First-principles data

Formula & Space group & System & Theory & Remark & Result \\
\hline
HfTiSi2 & C2 & - & r2SCAN meta-GGA & - & average DOS within approximately ±0.4 eV of the Fermi level 0.367 states/eV per atom; Voigt–Reuss–Hill shear modulus 98.14 GPa; isotropic Young's modulus in the Voigt–Reuss–Hill (VRH) scheme 243.3 GPa; enthalpy of mixing ΔH_mix from the Cmcm end members TiSi and HfSi 24.06 meV per atom; VRH Poisson's ratio 0.239; longitudinal sound velocity v_l (polycrystalline) 6.232 km/s \\
Mg2Au intermetallic & Pnma & neutral Mg monovacancy (site 2 of 2), simulation box of 24 atoms & DFT (PBEsol) & - & average DOS within approximately ±0.4 eV of the Fermi level 0.348 states/eV per atom \\
yttrium gold aluminum germanide Y3AuAl3Ge2 & P31m & Sr on the Y site, 1 in every 9 substituted & DFT (PBEsol) & - & average DOS within approximately ±0.4 eV of the Fermi level 0.438 states/eV per atom \\
palladium silicide Pd4Si & Fdd2 & Ge on the Si site, 12.5% Ge substitution & HSE12s & doubtful: the cells may differ in a second way, such as a distortion that only some of them made, so their differences needn't come from the stated change & average DOS within approximately ±0.4 eV of the Fermi level 0.312 states/eV per atom \\
Cu3AsSe4 & P-43m & - & DFT (PBEsol) & - & average DOS within approximately ±0.4 eV of the Fermi level 0.445 states/eV per atom \\
Sr2Cu3O5 & Cmmm & As substituting for Cu (site 1 of 2), 1 in 12 & r2SCAN meta-GGA & - & average DOS within approximately ±0.4 eV of the Fermi level 0.205 states/eV per atom \\
Ag7AuGa2Sb & Cm & - & HSE06 hybrid DFT & - & average DOS within approximately ±0.4 eV of the Fermi level 0.262 states/eV per atom \\
Au6Cu3Ga2 intermetallic & P-1 & neutral Au monovacancy (next to 6 Au, 4 Cu and 2 Ga), simulation box of 33 atoms & r2SCAN+SOC & - & average DOS within approximately ±0.4 eV of the Fermi level 0.289 states/eV per atom \\
SnPt3Se8 & P-3m1 & - & r2SCAN+D3(BJ)-ATM+SOC & - & average DOS within approximately ±0.4 eV of the Fermi level 0.140 states/eV per atom \\
niobium tungsten aluminum carbide Nb2WAlC2 & P63mc & neutral W antisite on the Al site, simulation box of 48 atoms & DFT (PBEsol) & - & average DOS within approximately ±0.4 eV of the Fermi level 0.406 states/eV per atom \\
FeNi4Zn3 & P4/mmm & Pt substituting for Ni (next to 4 Ni and 8 Zn), 25% Pt & LDA (VWN) & - & average DOS within approximately ±0.4 eV of the Fermi level 0.570 states/eV per atom; degree of spin polarisation around E_F -35.75 %; M_tot per cell 3.432 μ_B; largest on-site spin moment 2.649 μ_B \\
Sc2PBi & P63/mmc & As substituting for Bi, 1 in 8 & vdW-DF2 & - & average DOS within approximately ±0.4 eV of the Fermi level 0.430 states/eV per atom \\
Y4AsPSe2 & P2/m & Sb on the P site, 1 in every 4 substituted & DFT (PBEsol) & - & average DOS within approximately ±0.4 eV of the Fermi level 0.319 states/eV per atom \\
magnesium rhodium aluminum silicide Mg3RhAl3Si2 & P31m & neutral Si antisite on the Mg site, simulation box of 54 atoms & TM & - & average DOS within approximately ±0.4 eV of the Fermi level 0.336 states/eV per atom \\
yttrium silicide Y3Si2 & P4/mbm & neutral Y monovacancy (6-fold site), simulation box of 30 atoms & r2SCAN+rVV10 & - & average DOS within approximately ±0.4 eV of the Fermi level 0.649 states/eV per atom \\
Ir3Ge7-type molybdenum antimonide & - & W on the Mo site, 8.33% W substitution & DFT (PBEsol) & - & average DOS within approximately ±0.4 eV of the Fermi level 0.839 states/eV per atom \\